First-principles data

Calculations on TiNbN2 (P-6m2, no. 187) (constrained to the HfNbN2 lattice) with DFT (PBE) yield a mean nearest-neighbour (NN) spacing of 2.243 Å and an average distance from the Ti site to its 6 nearest neighbors of 2.242 Å.

Calculations on a sheet of SbVN2Cl2 (-0.8% in-plane biaxial strain) with DFT (PBEsol) yield a mean nearest-neighbour (NN) spacing of 2.233 Å, a thickness between the outermost atoms of 6.256 Å, a min. Cl–1NN distance of 2.589 Å and a maximum distance from Cl to its first-shell neighbors of 2.839 Å.

With DFT (PBE), we obtain for cubic PbMoO3 (constrained to the BaMoO3 lattice) a mean nearest-neighbour (NN) spacing of 2.201 Å and an average distance from the Pb site to its 12 nearest neighbors of 2.874 Å.

Calculations on cubic double perovskite strontium chromium rhenium oxide (+3% (111) biaxial strain, out-of-plane dimension fixed) with DFT (PBE) (remark: doubtful) yield a mean nearest-neighbour (NN) spacing of 2.162 Å, a min. O–1NN distance of 1.999 Å and a maximum distance from O to its first-shell neighbors of 2.016 Å.